DFT results

* CCHCHCCHO adsorbed on Ir(111): RPBE//rev-vdW-DF2 (remark: the same calculation in rev-vdW-DF2 missed its lab check) formation energy (against CH4(g), H2O(g) and H2(g)) 7.34 eV
* wurtzite AlN [P63mc], B on Al's site next to a vacancy of N, charge +1, atom: Al with 3 N at 1.88 to 1.90 Å, 1.9 Å from the defect: r2SCAN ΔSCF (remark: such values missed their lab check, which had only other elements) core-level Al 2p binding-energy shift (relative to the perfect crystal) 0.35 eV, initial-state part of the Al 2p shift (relative to the perfect crystal) 0.79 eV, final-state (screening) part of the Al 2p shift (relative to the perfect crystal) -0.44 eV
* low-density a-InGaZnO4 (ρ = 4.75 g/cm³), O atom (bonded to 1 In and 2 Ga; 3.15 Å from the defect) at interstitial H (charge -1; as a hydroxyl; nearest metals Zn at 2.4 Å, Zn at 2.4 Å, Zn at 2.5 Å, Zn at 2.5 Å and Ga at 2.6 Å): LAK on r2SCAN geometries (remark: such values missed their lab check; a learned potential made the glass; it may ionize in a larger cell; metals trap two of the electrons, and in HSE06 such forms are almost never as stable as charge +1) quadrupole coupling C_Q of ¹⁷O 3.69 MHz
* otherwise H-covered Si(111), reaction SiH2Cl2(g) → SiHCl2* + H* (dissociative adsorption) at two neighbouring top atoms (bare Si and bare Si), 1.15 nm² cell: transition-state theory on RPBE//r2SCAN+rVV10 (remark: r2SCAN+rVV10 missed its lab check on barriers) log10 of the rate of crossing the barrier in s⁻¹ (from the gas at 1 Torr, per free site, 400 °C) -0.5, log10 of the rate of crossing the barrier in s⁻¹ (from the gas at 1 Torr, per free site, 600 °C) 0.1, log10 of the rate of crossing the barrier in s⁻¹ (from the gas at 1 Torr, per free site, 800 °C) 0.5, log10 of the rate of crossing the barrier in s⁻¹ (from the gas at 1 Torr, per free site, 1000 °C) 0.9
* near-interface oxygen vacancy in a-Al2O3/a-In3GaZn2O8, 1.3 Å into the amorphous Al2O3 from interface 1, total charge +2, reaction: H in the O vacancy + H on a nearby anion → the vacancy + H2: HSE06 + transition-state theory with a kT/h prefactor (remark: one path at one site in one model; an end point may not be fully relaxed; may include a change elsewhere in the stack; not checked against measurements) log10 of the zero-point-corrected reverse rate per second (at 125 °C) 8.4, log10 of the zero-point-corrected reverse rate per second (at 400 °C) 10.5
* m-Hf0.5Zr0.5O2 (001) slab in vacuum (P21/c, 6 cation layers), Hf planes alternating with Zr planes, HF coverage: 2 per 27 Å² cell on each face: r2SCAN on r2SCAN+rVV10 geometries (remark: not checked against measurements) surface energy (mean of both faces, relative to the crystal and free HF at 0 K) -0.78 J/m², energy relative to the bulk monoclinic (P21/c) phase and free HF at 0 K -214.9 meV per cation, energy of the crystal that it was cut from relative to the bulk monoclinic (P21/c) phase 0.3 meV per cation, energy change from the bare film (per HF taken up, negative if favorable) -2.032 eV
* (CH3)3CN adsorbed on Mo(110) with an O precoverage of 10.7 nm⁻², periodic surface cell of 1.12 square nanometres: r2SCAN+rVV10//rev-vdW-DF2 (remark: the same calculation in rev-vdW-DF2 missed its lab check on clean surfaces; the layer has a lower arrangement that the search missed) formation energy (against CH4(g), NH3(g) and H2(g)) 1.00 eV, change in adsorption energy from the clean surface (positive if weaker) 0.11 eV
* W on Ga's site near the interface of amorphous Al2O3 on amorphous InGaZnO4, 2.4 Å into the amorphous InGaZnO4 from interface 1: TASK (remark: one site in one model; shallow levels aren't counted) stable charge across the gap of amorphous InGaZnO4 3 e
* B-La co-doped wurtzite AlN with 8.33% B and 8.33% La on the cation sites, relaxed lattice parameters and positions (zero stress), one Al40B4La4N48 SQS, no configurational averaging: DFT-PBEsol (remark: the same calculation in r2SCAN+rVV10 missed its lab check) optical permittivity perpendicular to c 5.27, optical permittivity along c 5.35
* SiO2 glass of ordinary density modelled by the bond-switching method, one N2 molecule, in the ring of 7 Si and 7 O forming one cell's limiting constriction, whose centre lies 2.38 Å from the nearest atom of the undistorted network, shortest contact 2.55 Å for N···O: r2SCAN on r2SCAN+rVV10 geometries (remark: the same calculation in r2SCAN+rVV10 missed its lab check on average over such films; the glass is a bond-switching model) barrier to permeation (highest point of the easiest path through the glass, relative to the free gas) 0.81 eV, barrier to diffusion (highest point of the easiest path through the glass, relative to the lowest site) 0.85 eV
* one Cr atom on free-standing pristine monolayer InSe, at the transition state for passing through: r2SCAN+rVV10 (remark: the top is a crossing of two electronic states) deformation energy of the sheet 1.42 eV
* CNH(ads) → NH(ads) + C(ads) on mixed-terminated (Al/Sc) Al3Sc(111): harmonic transition-state theory on RPBE//rev-vdW-DF2 log10 of the forward rate constant in s⁻¹ (200 °C) 9.4, log10 of the forward rate constant in s⁻¹ (300 °C) 10.0, log10 of the forward rate constant in s⁻¹ (400 °C) 10.5
* clean TiN(100) vs. a-HfO2 with 6.7 OH/nm², initial uptake of MoO2Cl2 after the inhibitor butanal (100 Pa; a full layer wherever it stays), P_prec = 10 Pa: transition-state theory on optB88-vdW//r2SCAN+rVV10 (no better than guessing on published processes) (remark: r2SCAN+rVV10 missed its lab check on sticking probabilities; first steps on ideal surfaces, not a film's selectivity; one patch of a glass that a learned potential made; the limits are for a further step that takes 1 s or no time; this approach missed its lab check on selectivity; uptake on HfO2 is rough; uptake on TiN(100) is rough) lower limit of log10 of the uptake rate on TiN(100) over that on HfO2 (250 °C) -10.1, lower limit of log10 of the uptake rate on TiN(100) over that on HfO2 (400 °C) -9.1, lower limit of log10 of the uptake rate on TiN(100) over that on HfO2 (550 °C) -10.2, upper limit of log10 of the uptake rate on TiN(100) over that on HfO2 (250 °C) -8.1, upper limit of log10 of the uptake rate on TiN(100) over that on HfO2 (400 °C) -7.3, upper limit of log10 of the uptake rate on TiN(100) over that on HfO2 (550 °C) -6.6
* carbon-doped oxide (SiCOH) with one CH3 per Si (amorphous Si22C22O33H66 model), reaction Si-CH3 + NH3 → Si-NH2 + CH4 of one molecule with one Si-CH3 bond, representative scissile bond of 1.84 Å, attacked Si center bearing 3 O and 1 C, departing C bearing 3 H and 1 Si, angled 109°, 111° and 113° from that bond: transition-state theory on r2SCAN+rVV10 (remark: not checked against measurements; the glass is a bond-switching model; other bonds change too; includes the molecule's move from another atom, where it may react more easily; no tunnelling or back reaction) log10 of the prefactor in s⁻¹ (including the zero-point term, 25 °C) 16.6, log10 of the rate constant in s⁻¹ (once the molecule is beside the bond, 400 °C) 0.8, log10 of the prefactor in s⁻¹ (including the zero-point term, 400 °C) 15.0, log10 of the rate constant in s⁻¹ (once the molecule is beside the bond, 900 °C) 6.5, log10 of the prefactor in s⁻¹ (including the zero-point term, 900 °C) 14.6
* [Au(H2O)2]⁺(aq) + C6H5N3(aq) ⇌ [Au(C6H5N3)(H2O)]⁺(aq) + H2O, ligand, in any protonation state: benzotriazole: r2SCAN-D4/SMD//B3LYP-D4 with no outer waters (remark: the same calculation in ωB97M-V/SMD missed its lab check; the method's mean absolute error on like measurements is 8.8 log units) log10 of the binding constant at 25 °C 11.2
* Si0.5Ge0.5(100)-(2×1), with one H on each dimer atom, reaction Si-H* + AlMe2(OiPr) → Si-AlMe(OiPr)* + CH4 (ligand exchange on a hydrogen-ended surface), 1.22 nm² cell: r2SCAN+rVV10 (remark: one random arrangement of the alloy) zero-point correction to the activation barrier (from the adsorbed state) -0.03 eV, zero-point correction to the transition-state energy (relative to the separated reactants) -0.01 eV, zero-point correction to the adsorption energy before reaction 0.02 eV, zero-point correction to the reaction energy (from the separated reactants to the separated products) 0.07 eV